First-principles data

Ruddlesden–Popper V2Sr3O7 was studied in r2SCAN+U, where its crystallographic density D_x equals 5.24 g cm⁻³ and its decomposition energy (negative if stable) equals 3 meV atom⁻¹. MoSnN2S [P3m1, trigonal] was studied in DFT-r2SCAN, where its crystallographic density D_x equals 5.87 g cm⁻³, its decomposition energy (negative if stable) equals 256 meV atom⁻¹ and its cohesive energy per atom equals 4.49 eV atom⁻¹. TiLa8P [C2, monoclinic] was studied in DFT-r2SCAN, where its crystallographic density D_x equals 6.06 g cm⁻³, its cohesive energy per atom equals 4.11 eV atom⁻¹ and its density of states at the Fermi energy equals 1.06 per eV per atom. ordered Ta0.5Nb0.5I4 [Cc, monoclinic] was studied in r2SCAN+D4, where its crystallographic density D_x equals 5.75 g cm⁻³ and its decomposition energy (negative if stable) equals 19 meV atom⁻¹. Cu2HoGe2 [I4/mmm, tetragonal] was studied in DFT-r2SCAN, where its crystallographic density D_x equals 8.81 g cm⁻³, its decomposition energy (negative if stable) equals -33 meV atom⁻¹ and its density of states at the Fermi energy equals 0.21 per eV per atom. Within DFT-r2SCAN, Th2FeS5 [C2/c, monoclinic] is found to have a crystallographic density D_x of 6.53 g cm⁻³, a decomposition energy (negative if stable) of 20 meV atom⁻¹ and a cohesive energy per atom of 5.77 eV atom⁻¹. Os3Mn3SiAs2 [P-62m, hexagonal] was studied in DFT-r2SCAN, where its crystallographic density D_x equals 11.65 g cm⁻³, its decomposition energy (negative if stable) equals 61 meV atom⁻¹, its cohesive energy per atom equals 5.22 eV atom⁻¹ and its density of states at the Fermi energy equals 0.09 per eV per atom. Within DFT-r2SCAN, AlP2 [Pa-3] is found to have a crystallographic density D_x of 2.80 g cm⁻³, a decomposition energy (negative if stable) of 235 meV atom⁻¹, a cohesive energy per atom of 3.72 eV atom⁻¹ and a density of states at the Fermi energy of 0.46 per eV per atom. Tl4TeO5 [P41, tetragonal] was studied in r2SCAN+rVV10, where its crystallographic density D_x equals 9.43 g cm⁻³ and its cohesive energy per atom equals 3.60 eV atom⁻¹. Within DFT-r2SCAN, ReMgLa2O6 [P21/c, monoclinic] is found to have a crystallographic density D_x of 7.72 g cm⁻³, a decomposition energy (negative if stable) of 90 meV atom⁻¹ and a cohesive energy per atom of 6.37 eV atom⁻¹. Within r2SCAN+U, VRb3Br3Cl2 [P63/mcm, hexagonal] is found to have a crystallographic density D_x of 3.69 g cm⁻³ and a decomposition energy (negative if stable) of 94 meV atom⁻¹. Within DFT-r2SCAN, V16Ta5Hf3 [P-43m, cubic] is found to have a crystallographic density D_x of 10.15 g cm⁻³, a decomposition energy (negative if stable) of 42 meV atom⁻¹, a cohesive energy per atom of 5.61 eV atom⁻¹ and a density of states at the Fermi energy of 1.61 per eV per atom. Within HSEsol, AuTlSe2 [Pmmm, orthorhombic] is found to have a crystallographic density D_x of 8.44 g cm⁻³. Within DFT-r2SCAN, BeSrAs2 [Imm2, orthorhombic] is found to have a crystallographic density D_x of 4.86 g cm⁻³, a decomposition energy (negative if stable) of -7 meV atom⁻¹ and a cohesive energy per atom of 3.64 eV atom⁻¹. double perovskite InNaRb2F6 was studied in DFT-r2SCAN, where its crystallographic density D_x equals 4.33 g cm⁻³, its decomposition energy (negative if stable) equals -49 meV atom⁻¹ and its cohesive energy per atom equals 4.04 eV atom⁻¹. Within r2SCAN+U, O3-type CrNaO2 is found to have a crystallographic density D_x of 4.37 g cm⁻³. AgLiF4 [C2/c, monoclinic] was studied in DFT-r2SCAN, where its crystallographic density D_x equals 4.42 g cm⁻³, its decomposition energy (negative if stable) equals -47 meV atom⁻¹ and its cohesive energy per atom equals 3.22 eV atom⁻¹. Within DFT-PBEsol, ScVH6 [P4/mmm] is found to have a crystallographic density D_x of 3.79 g cm⁻³ and a density of states at the Fermi energy of 0.38 per eV per atom. ZrH3(BH4) [P63mc] was studied in r2SCAN+D4, where its crystallographic density D_x equals 2.77 g cm⁻³. OsMnP [P-6, hexagonal] was studied in DFT-r2SCAN, where its crystallographic density D_x equals 11.33 g cm⁻³, its decomposition energy (negative if stable) equals 47 meV atom⁻¹, its cohesive energy per atom equals 5.34 eV atom⁻¹ and its density of states at the Fermi energy equals 0.34 per eV per atom. Within DFT-r2SCAN, OsMg2Li3O6 [Fddd, orthorhombic] is found to have a crystallographic density D_x of 5.46 g cm⁻³, a decomposition energy (negative if stable) of -19 meV atom⁻¹ and a cohesive energy per atom of 4.98 eV atom⁻¹. Within DFT-r2SCAN, BiNi5Ba5 [P-6m2, hexagonal] is found to have a crystallographic density D_x of 6.32 g cm⁻³, a cohesive energy per atom of 3.40 eV atom⁻¹ and a density of states at the Fermi energy of 0.43 per eV per atom. Co2Cs7Cl6F5 [P4/mmm, tetragonal] was studied in DFT-r2SCAN, where its crystallographic density D_x equals 4.05 g cm⁻³ and its cohesive energy per atom equals 3.55 eV atom⁻¹. Cu2MnO4 [P21/c] was studied in DFT-r2SCAN, where its crystallographic density D_x equals 6.09 g cm⁻³, its decomposition energy (negative if stable) equals 43 meV atom⁻¹ and its cohesive energy per atom equals 4.45 eV atom⁻¹.